Computed values

crystal & space group & method & remark & net magnetic moment μ [μ_B/atom] \\
\hline
Y2AgTe & #166 & hybrid DFT (HSE06) & - & 0.0 \\
PbCr2SeO8 & #65 & r2SCAN+U & - & 0.0 \\
Bi3AsTe6 & R3m & HSE06+D3 & - & 0.0 \\
La2TeI2 & #166 & optB86b-vdW & - & 0.0 \\
trirutile-type magnesium tantalate & - & DFT (r2SCAN) & - & 0.0 \\
Cu2ZnSnTe3Se & P1 & hybrid DFT (HSE06) & - & 0.0 \\
Er2GaSe & #63 & r2SCAN+rVV10 & 4f moments left out & 0.0 \\
Th2S3-type titanium(III) oxide & #62 & DFT (r2SCAN) & - & 0.0 \\
Sn3O4 & P42/mbc & DFT (r2SCAN) & - & 0.0 \\
Y4Te3Se2S2 & #12 & r2SCAN+rVV10 & - & 0.0 \\
CuBe2GaTe4 & #121 & HSE06+D3 & - & 0.0 \\
scandium monocarbide & #62 & DFT (r2SCAN) & - & 0.0 \\